monoclinic Al3N4Y (Cm, no. 8), W substitutional on Al (W_Al), alloy with ordered site occupancy, 2a crystallographic site with 4 adjacent nitrogen atoms, 1.96 Å away on average / DD-RSH-CAM / distance between W and its nearest neighbor N in the +3 charge state: 1.84 Å / off-center distance of the W dopant, charge state +3: 0.08 Å / distance between W and its nearest neighbor N in the +2 charge state: 1.85 Å / off-center distance of the W dopant, charge state +2: 0.05 Å / distance between W and its nearest neighbor N in the +1 charge state: 1.99 Å / off-center distance of the W dopant, charge state +1: 0.19 Å
monoclinic ordered Ga0.125Al0.875N (Cm, no. 8), W at an interstitial site (W_i), ordered phase of the alloy / r²SCAN / distance between W and its nearest neighbor N in the +5 charge state: 1.84 Å / distance between W and its nearest neighbor N in the +4 charge state: 2.00 Å / distance between W and its nearest neighbor N in the +1 charge state: 2.21 Å / distance between W and its nearest neighbor N in the 0 charge state: 2.21 Å / distance between W and its nearest neighbor N in the -1 charge state: 2.26 Å / distance between W and its nearest neighbor N in the -2 charge state: 2.26 Å
wurtzite AlN (P63mc, no. 186), W at an interstitial site (W_i) / HSE / distance between W and its nearest neighbor N in the +3 charge state: 2.06 Å / distance between W and its nearest neighbor N in the +2 charge state: 2.07 Å / distance between W and its nearest neighbor N in the +1 charge state: 2.18 Å / distance between W and its nearest neighbor N in the 0 charge state: 2.20 Å
wurtzite GaN, W at an interstitial site (W_i) / DD-RSH-CAM / distance between W and its nearest neighbor N in the +5 charge state: 1.77 Å / distance between W and its nearest neighbor N in the +4 charge state: 1.77 Å / distance between W and its nearest neighbor N in the +3 charge state: 2.05 Å / distance between W and its nearest neighbor N in the +2 charge state: 1.96 Å / distance between W and its nearest neighbor N in the 0 charge state: 2.03 Å
monoclinic ordered In0.125Al0.875N (Cm, no. 8), W at an interstitial site (W_i), ordered phase of the alloy / HSE / distance between W and its nearest neighbor N in the 0 charge state: 1.86 Å
sinoite (N2OSi2), W at an interstitial site (W_i) / HSE / distance between W and its nearest neighbor N in the -3 charge state: 2.24 Å / distance between W and its nearest neighbor N in the -4 charge state: 2.34 Å
wurtzite InN, W at an interstitial site (W_i) / r²SCAN (remark: the guest may have taken a host atom's site) / distance between W and its nearest neighbor N in the +6 charge state: 1.87 Å